At the r2SCAN+rVV10 level, the band of the bend of OH bonded to two Hf (the 2nd highest in wavenumber of 6 such; one mode per cell) at the reacting site before the step O-H* + O-HfCl3* → (O)2HfCl2* + HCl (earlier: HfCl4 binds at O-H and loses Cl as HCl) on amorphous HfO2 slab bearing 6.7 OH per square nanometer of surface (supercell cross-section 1.2 nm²) (remark: such values missed their lab check in r2SCAN+rVV10; one small patch, and a learned potential made the glass) shows a harmonic wavenumber of 926 cm-1 and a harmonic wavenumber with D in place of H of 668 cm-1.
According to PBEsol, the band of the antisymmetric Hf-O stretch of O bonded to C and Hf (one mode per cell) at the reacting site after the step O-Hf(OMe)3* → O-HfH(OMe)2* + H2C=O (earlier: Hf(OMe)4 monomer binds at O-H and loses OMe as MeOH) on α-cristobalite SiO2(101) with 4.9 single silanols per nm² (1.6 nm² cell) (remark: such values missed their lab check in r2SCAN+rVV10; another conformer than in r2SCAN+rVV10; the product may have lower forms; less sure, as it couples to atoms that were held) has a harmonic wavenumber of 454 cm-1.
At the PBEsol level, the band of the Si-N stretch of NH2 bonded to Si (mixed with the motion of the slab's own bonds; the lower in wavenumber of 2 such; one mode per cell) at the reacting site after the step N-H* + Hf(NMe2)4 → N-Hf(NMe2)3* + HNMe2 on β-Si3N4(0001) (NH2: 6.0 nm⁻², NH: 6.0 nm⁻²) (supercell cross-section 1.5 nm²) (remark: such values missed their lab check in r2SCAN+rVV10; the product may have lower forms; less sure, as it couples to atoms that were held) shows a harmonic wavenumber of 794 cm-1.
At the r2SCAN+rVV10 level, the band of the O-H stretch of weakly hydrogen-bonded OH bonded to three In (one mode per cell) at the reacting site after the step O-H* + HfCl4 → O-HfCl3* + HCl on hydroxylated bixbyite In2O3(111) surface with 3.4 bridging OH/nm² (supercell cross-section 1.8 nm²) (remark: such values missed their lab check in r2SCAN+rVV10; the product may have lower forms) shows a harmonic wavenumber of 3647 cm-1 and a harmonic wavenumber with D in place of H of 2656 cm-1.
At the rev-vdW-DF2 level, the band of the scissor of CH2 bonded to C and Zn (one mode per cell) at the reacting site after the step O-SiMe3* + ZnEt2 → O-ZnEt* + SiMe3Et (earlier: SiMe3(NMe2) binds at O-H and loses NMe2 as HNMe2) on α-Al2O3(0001) (hydroxylated, bridging OH: 15.3 nm⁻²) (supercell cross-section 1.4 nm²) (remark: such values missed their lab check in r2SCAN+rVV10; the product may have lower forms) shows a harmonic wavenumber of 1406 cm-1.
According to rev-vdW-DF2, the band of the symmetric Mo-O stretch of O bonded to C and two Mo (2 modes per cell) at the reacting site after the step Ru(dmbd)(CO)3 → Ru(dmbd)(CO)2* + CO* (dmbd = 2,3-dimethylbutadiene) on bare Mo(110) (1.1 nm² cell) (remark: such values missed their lab check in r2SCAN+rVV10; the product may have lower forms) has a harmonic wavenumber (intensity-weighted mean) of 355 cm-1.
At the r2SCAN+rVV10 level, a gain peak (mostly the C-C stretch of CH bonded to two C and Ru; the 3rd highest in wavenumber of 3 such) in the infrared difference spectrum (after less before, reacting groups only, field normal to the surface, 20 cm-1 line width) of the step RuCp2 → C10H9Ru* + H* (RuCp2 dissociates at a C-H bond of a ring) on adsorbate-free Ru(0001) (supercell cross-section 1.0 nm²) (remark: such values missed their lab check in r2SCAN+rVV10; the product may have lower forms) shows a harmonic wavenumber of 1072 cm-1.
According to PBEsol at r2SCAN's lattice, B on Ga's site next to interstitial N in wurtzite GaN in P63mc (charge 0, Cs symmetry, local vibrational mode: the highest of 10, an asymmetric N-N-B stretch) has a harmonic wavenumber of 1292 cm-1.
At the rev-vdW-DF2 level, the band of the rock of GeH3 bonded to Ge (4 modes per cell) at the reacting site after the step Ge2H6(g) → GeH3* + GeH3* (at two bonded surface atoms (bare Ge and bare Ge)) on Si(110) slab with H atoms on the remaining surface sites (supercell cross-section 1.3 nm²) (remark: the product may have lower forms) shows a harmonic wavenumber (intensity-weighted mean) of 451 cm-1.
According to RPBE at r2SCAN's lattice, the C self-interstitial neighboring the C self-interstitial (C_i–C_i) in diamond (C) (charge 0, C1 symmetry, local vibrational mode: the 3rd highest of 5 found about its light atoms, mostly of atoms other than the defect's C and C) (remark: the defect has a further local mode, which wasn't calculated) has a harmonic wavenumber of 1718 cm-1.
At the rev-vdW-DF2 level, the band of the symmetric C-H stretch of CH2 bonded to C and Zn (one mode per cell) at the reacting site before the step O-H* + O-ZnEt* → (O)2Zn* + C2H6 (earlier: ZnEt2 binds at O-H and loses Et as C2H6) on amorphous InGaZnO4 slab bearing 6.9 OH per square nanometer of surface (supercell cross-section 1.2 nm²) (remark: such values missed their lab check in r2SCAN+rVV10; one small patch, and a learned potential made the glass) shows a harmonic wavenumber of 2943 cm-1.
At the PBEsol at r2SCAN's lattice level, an interstitial H atom neighboring a B-on-In substitution (H_i–B_In) in ZB InP (charge -1, C3v symmetry, local vibrational mode: the 3rd highest of 7 found about its light atoms, 2-fold degenerate) (remark: the defect has a further local mode, which wasn't calculated) shows a harmonic wavenumber (64-site cell, one k-point) of 550 cm-1.
According to r2SCAN+rVV10, the band of the antisymmetric Ti-Cl stretch of Cl bonded to Rh and Ti (one mode per cell) at the reacting site after the step TiCl4 → TiCl3* + Cl* on adsorbate-free Rh(111) (supercell cross-section 1.0 nm²) (remark: such values missed their lab check in r2SCAN+rVV10; the product may have lower forms) has a harmonic wavenumber of 361 cm-1.
At the r2SCAN+rVV10 level, the band of the antisymmetric C-H stretch of CH3 bonded to N (the lower in wavenumber of 2 such; 9 modes per cell) at the reacting site after the step Ge-H* + Hf(NMe2)4 → Ge-Hf(NMe2)3* + HNMe2 on hydrogen-terminated germanium (111) with one hydrogen atom on every surface atom (supercell cross-section 1.2 nm²) (remark: the product may have lower forms) shows a harmonic wavenumber (intensity-weighted mean) of 2995 cm-1, an anharmonic wavenumber (Morse estimate) of 2866 cm-1 and a harmonic wavenumber with D in place of H of 2219 cm-1.
According to rev-vdW-DF2, the band of the symmetric Zr-O stretch of OH bonded to Hf and two Zr (one mode per cell) at the reacting site after the step O-H* + HfCl4 → O-HfCl3* + HCl on hydroxylated monoclinic ZrO2(001) slab carrying 7.5 bridging OH groups per square nanometer (supercell cross-section 1.1 nm²) (remark: such values missed their lab check in r2SCAN+rVV10; the product may have lower forms; less sure, as it couples to atoms that were held) has a harmonic wavenumber of 399 cm-1.
At the r2SCAN level, an O-on-N substitution neighboring a Be-on-Al substitution (O_N–Be_Al) in wurtzite AlN in No. 186 (charge 0, Cs symmetry, local vibrational mode: the only one, in a phonon gap) (remark: its lab check passed, but had no case like this) shows a harmonic wavenumber of 599 cm-1.
At the RPBE at r2SCAN's lattice level, an Al vacancy defect neighboring an O-on-As substitution (v_Al–O_As) in zinc-blende AlAs in No. 216 (charge -2, C3v symmetry, local vibrational mode: the 3rd highest of 4, in a phonon gap) (remark: its lab check passed, but had no case like this) shows a harmonic wavenumber (64-site cell, one k-point) of 265 cm-1.
At the PBEsol at r2SCAN's lattice level, an interstitial O atom neighboring a Be-on-Si substitution (O_i–Be_Si) in 4H-SiC (4H polytype, charge -1, Cs symmetry, local vibrational mode: the highest of 4, mainly a stretch of C-O) shows a harmonic wavenumber of 1268 cm-1.